We ran PBE+D2 on w-boron nitride and found that its conduction-band effective mass is 0.42 m_0. When cubic potassium sodium iodide KNa3I4 (No. 221) is calculated with PBEsol, the conduction-band effective mass is 0.28 m_0.